Simulation summary

formula & system & theory & remark & result \\
\hline
TiCl4 on N/Ti-terminated TiN(100) & - & r2SCAN+rVV10//rev-vdW-DF2 & the same calculation in rev-vdW-DF2 missed its lab check & Ead (negative = bound) -4.39 eV; formation energy w.r.t. Ti(s) + HCl(g) + H2(g) -9.43 eV \\
H2O2 adsorbed on β-Si3N4(0001) with 6.0 NH2 and 6.0 NH per nm² & coverage 0.67 per nm², intact & r2SCAN+rVV10 & not checked against measurements & energy of adsorption, negative when adsorption is favorable -0.73 eV \\